When dicopper tin trisulfide (No. 9) (under biaxial strain of +0.8% in the (100) plane) is calculated with DFT (PBEsol), the distance from Sn to its farthest first-shell neighbor is 2.527 Å and the perpendicular strain ε⊥ along the (100) normal is -0.599 %.

When Sn₃GeO₈ (No. 47) is calculated with DFT (PBE), the distance from Sn to its farthest first-shell neighbor is 2.151 Å.

We ran DFT (PBEsol) on SnGeSeS₃ (No. 1) ([001] axis strained uniaxially by -0.5%) and found that its distance from Sn to its farthest first-shell neighbor is 2.539 Å and its average strain perpendicular to the loading direction is 0.193 %.

We ran DFT (PBEsol) on Ge2SnSiO8 (P1) (-2.25% biaxial strain in the (001) plane) and found that its distance from Sn to its farthest first-shell neighbor is 1.947 Å and its perpendicular strain ε⊥ along the (001) normal is 0.878 %.

When CoAuSn8 (C222) (-1% uniaxial strain along [100]) is calculated with DFT (PBEsol), the distance from Sn to its farthest first-shell neighbor is 3.210 Å and the average strain perpendicular to the loading direction is 0.295 %.

We ran DFT (r2SCAN) on the Pt-Sn compound PtSn₄ (No. 68) (under biaxial strain of -3.6% in the (001) plane) and found that its distance from Sn to its farthest first-shell neighbor is 2.983 Å and its perpendicular strain ε⊥ along the (001) normal is 2.421 %.

We ran DFT (PBE) on epsilon-Ag3Sn (Pmmn) and found that its distance from Sn to its farthest first-shell neighbor is 3.045 Å.

When Sn3GeSi2N8 (Pm) (+0.75% biaxial strain in the (001) plane) is calculated with DFT (PBE), the distance from Sn to its farthest first-shell neighbor is 2.095 Å and the perpendicular strain ε⊥ along the (001) normal is -0.610 %.

We ran DFT (PBE) on Mg2SnS4 (Pnma) and found that its distance from Sn to its farthest first-shell neighbor is 2.432 Å.

When the hafnium tin oxide HfSnO₄ (No. 65) (under biaxial strain of +2% in the (001) plane) is calculated with DFT (PBEsol), the distance from Sn to its farthest first-shell neighbor is 2.116 Å and the perpendicular strain ε⊥ along the (001) normal is -1.200 %.

We ran DFT (PBE) on SnGeO₄ (No. 65) and found that its distance from Sn to its farthest first-shell neighbor is 2.108 Å.

We ran DFT (PBEsol) on Si3GeSn2 (Cm) (-0.75% uniaxial strain along [001]) and found that its distance from Sn to its farthest first-shell neighbor is 2.748 Å and its average strain perpendicular to the loading direction is 0.182 %.